## YBiCr₂O₈ (space group #22)
r2SCAN+U results
spin splitting between the valence band edges: 1.89 eV
energy of the other spin channel's band edge above the conduction band minimum: 0.81 eV

## C₁₀H₂₄N₂NiO₆ (space group #5)
r2SCAN+rVV10 results
spin splitting between the valence band edges: 0.39 eV
energy of the other spin channel's band edge above the conduction band minimum: 0.75 eV